First-principles data

Calculations on a neutral vacant La site (VLa) in LaPtCu4 (F-43m, no. 216) (supercell of 24 atoms) with HISS yield an electronic DOS in a window of about ±0.4 eV centered on the Fermi energy of 0.322 states/eV per atom. Calculations on a substitutional Se impurity at the S site (SeS) (next to 3 Co and 1 S) in Co3CuS8 (R-3, no. 148) (on 1 of 16 sublattice sites) with HISS (remark: doubtful: the cell isn't fully relaxed) yield an electronic DOS in a window of about ±0.4 eV centered on the Fermi energy of 0.249 states/eV per atom. With r²SCAN+D3(BJ), we obtain for a neutral vacant Pt site (VPt) (site 1 of 2) in HfTiPt2Se8 (P2/m, no. 10) (supercell of 24 atoms) an electronic DOS in a window of about ±0.4 eV centered on the Fermi energy of 0.304 states/eV per atom. Calculations on Sn3Si7 (Imm2, no. 44) with r2SCAN meta-GGA yield an electronic DOS in a window of about ±0.4 eV centered on the Fermi energy of 0.082 states/eV per atom. With DFT-LDA, we obtain for a neutral vacant Ge site (VGe) in Ca2Zn2SiGe (P-6m2, no. 187) (supercell of 24 atoms) an electronic DOS in a window of about ±0.4 eV centered on the Fermi energy of 0.373 states/eV per atom. With optB86b-vdW, we obtain for a neutral vacant Ag site (VAg) (5-fold site) in SrAg4 (I4/mmm, no. 139) (supercell of 25 atoms) an electronic DOS in a window of about ±0.4 eV centered on the Fermi energy of 0.354 states/eV per atom. With TM, we obtain for TiIrCo4 (F-43m, no. 216) (remark: doubtful) an electronic DOS in a window of about ±0.4 eV centered on the Fermi energy of 1.166 states/eV per atom, an electron spin polarization in an energy window around EF of -55.44 % and a max. atomic spin moment ms of 1.608 μB. Calculations on neutral interstitial Ba (Ba_i) in Ba3Fe2O5Te (P4/mmm, no. 123) (supercell of 33 atoms) with rMS-RPBEl (remark: not the ground state) yield an electronic DOS in a window of about ±0.4 eV centered on the Fermi energy of 0.238 states/eV per atom, an electron spin polarization in an energy window around EF of -28.11 %, a net spin magnetic moment per cell of 26.03 μB and a max. atomic spin moment ms of 3.873 μB. With r²SCAN+SOC, we obtain for V2Se3 (P21/m, no. 11) an electronic DOS in a window of about ±0.4 eV centered on the Fermi energy of 0.674 states/eV per atom. Calculations on a substitutional Co impurity at the Zr site (CoZr) in Zr2Si (I4/mcm, no. 140) (on 1 of 16 sublattice sites) with HSE06 hybrid DFT yield an electronic DOS in a window of about ±0.4 eV centered on the Fermi energy of 0.456 states/eV per atom, an electron spin polarization in an energy window around EF of 9.10 %, a net spin magnetic moment per cell of 2.235 μB and a max. atomic spin moment ms of 2.300 μB. Calculations on Ni4AuAl3 (P4/mmm) with rMS-RPBEl yield an electronic DOS in a window of about ±0.4 eV centered on the Fermi energy of 0.477 states/eV per atom. Calculations on neutral Sb on the Ca site (SbCa) in Ca4InSb (P4/mmm, no. 123) (supercell of 24 atoms) with r2SCAN meta-GGA yield an electronic DOS in a window of about ±0.4 eV centered on the Fermi energy of 0.400 states/eV per atom. Calculations on neutral interstitial Sn (Sn_i) in SiSn (P2/m, no. 10) (supercell of 24 atoms) with DFT-LDA yield an electronic DOS in a window of about ±0.4 eV centered on the Fermi energy of 0.369 states/eV per atom. With SG4, we obtain for neutral interstitial H (H_i) in LaNiCu11 (P-1, no. 2) (supercell of 26 atoms) an electronic DOS in a window of about ±0.4 eV centered on the Fermi energy of 0.373 states/eV per atom. With HSE06 hybrid DFT, we obtain for Ag7Sn (Fm-3m) (remark: doubtful) an electronic DOS in a window of about ±0.4 eV centered on the Fermi energy of 0.247 states/eV per atom. Calculations on Cr4Sn (I4/m) with DFT-LDA yield an electronic DOS in a window of about ±0.4 eV centered on the Fermi energy of 0.799 states/eV per atom. Calculations on a substitutional Mn impurity at the Ti site (MnTi) in TiNi2Al3 (P4/mmm, no. 123) (on 1 of 4 sublattice sites) with r2SCAN meta-GGA yield an electronic DOS in a window of about ±0.4 eV centered on the Fermi energy of 0.467 states/eV per atom, an electron spin polarization in an energy window around EF of -1.44 %, a net spin magnetic moment per cell of 2.811 μB and a max. atomic spin moment ms of 3.310 μB. With HSE06 hybrid DFT, we obtain for Au5AgSb (P4/mmm, no. 123) an electronic DOS in a window of about ±0.4 eV centered on the Fermi energy of 0.302 states/eV per atom. Calculations on a substitutional Te impurity at the S site (TeS) in NbWSSe3 (Pmn21, no. 31) (on 1 of 4 sublattice sites) with OFR2 yield an electronic DOS in a window of about ±0.4 eV centered on the Fermi energy of 0.442 states/eV per atom. Calculations on a substitutional Ni impurity at the Fe site (NiFe) (site 3 of 4) in Fe4Co (P-3m1, no. 164) (x_Ni = 4.17%) with HSE06 hybrid DFT (remark: doubtful: the cell isn't fully relaxed) yield an electronic DOS in a window of about ±0.4 eV centered on the Fermi energy of 0.823 states/eV per atom. With DFT (PBEsol), we obtain for a substitutional Nb impurity at the vanadium site (Nb_V) in VRuPtNi (Pmmm, no. 47) (on 1 of 8 sublattice sites) an electronic DOS in a window of about ±0.4 eV centered on the Fermi energy of 0.920 states/eV per atom. With r2SCAN meta-GGA, we obtain for Pd16TaIn15 (Fm-3m, no. 225) an electronic DOS in a window of about ±0.4 eV centered on the Fermi energy of 0.404 states/eV per atom. Calculations on a substitutional Sb impurity at the Si site (Sb_Si) (next to 3 Si, 5 Ta and 2 V) in Ta4V2Si5 (C2/c, no. 15) (on 1 of 20 sublattice sites) with HSE12s yield an electronic DOS in a window of about ±0.4 eV centered on the Fermi energy of 0.426 states/eV per atom. With r²SCAN+rVV10, we obtain for a substitutional Co impurity at the Rh site (CoRh) in IrRh3 (Pm-3m, no. 221) (on 1 of 24 sublattice sites) an electronic DOS in a window of about ±0.4 eV centered on the Fermi energy of 1.190 states/eV per atom, an electron spin polarization in an energy window around EF of -0.34 %, a net spin magnetic moment per cell of 2.038 μB and a max. atomic spin moment ms of 2.110 μB. Calculations on a neutral vacant S site (VS) in AgS2 (Pa-3, no. 205) (supercell of 24 atoms) with v2-sregTM yield an electronic DOS in a window of about ±0.4 eV centered on the Fermi energy of 0.489 states/eV per atom. With DFT (PBEsol), we obtain for a neutral Hf-on-Zr antisite (next to 6 Bi, 2 Hf and 2 Zr) in HfZr3Bi4 (Pmmn) (32-atom cell) an electronic DOS in a window of about ±0.4 eV centered on the Fermi energy of 0.602 states/eV per atom. Calculations on SrCa2PdAl3Ge2 (Amm2, no. 38) with HSE06 hybrid DFT yield an electronic DOS in a window of about ±0.4 eV centered on the Fermi energy of 0.343 states/eV per atom, a Hill-averaged shear modulus GH of 47.58 GPa, a VRH Young's modulus of 114.6 GPa, an ω_max(Γ) of the simulation cell of 306.3 cm⁻¹, an alloy formation enthalpy from the P-62m parent compounds Ca3PdAl3Ge2 and Sr3PdAl3Ge2 of 5.770 meV/atom and a VRH Poisson's ratio of 0.205. With HSE06 hybrid DFT, we obtain for a substitutional Ti impurity at the W site (TiW) in WPd3Cu2 (P4/mmm, no. 123) (on 1 of 4 sublattice sites) an electronic DOS in a window of about ±0.4 eV centered on the Fermi energy of 0.430 states/eV per atom. With revTPSS, we obtain for Fe4RhPt (F-43m, no. 216) an electronic DOS in a window of about ±0.4 eV centered on the Fermi energy of 0.963 states/eV per atom, an electron spin polarization in an energy window around EF of 8.09 % and a max. atomic spin moment ms of 2.538 μB. With r2SCAN meta-GGA, we obtain for a neutral Pt vacancy (site 4 of 4) in CoPt9Cu2 (P4/mmm) (48-atom cell) an electronic DOS in a window of about ±0.4 eV centered on the Fermi energy of 0.834 states/eV per atom, an electron spin polarization in an energy window around EF of -9.82 %, a net spin magnetic moment per cell of 11.96 μB and a max. atomic spin moment ms of 2.318 μB. With optB88-vdW, we obtain for a neutral vacant Pt site (VPt) (site 2 of 4) in Pt4SSe2Te5 (P3m1, no. 156) (supercell of 36 atoms) (remark: doubtful: the average over energy may be far from the value at the Fermi level itself, and can even change the other way) an electronic DOS in a window of about ±0.4 eV centered on the Fermi energy of 0.361 states/eV per atom. Calculations on Ag2Sn (P-62m, no. 189) with HISS yield an electronic DOS in a window of about ±0.4 eV centered on the Fermi energy of 0.254 states/eV per atom.